Within rev-vdW-DF2//r2SCAN+rVV10, Hf(OEt)4 adsorbed on amorphous SiO2 with 4.1 Si-CH3 per nm² (molecular adsorption, coverage 0.34 nm⁻²) (remark: not checked against measurements; one small patch, and a learned potential made the glass; counts from the monomer, though the vapour can be largely dimers) is found to have an adsorption energy (negative if bound) of -0.78 eV.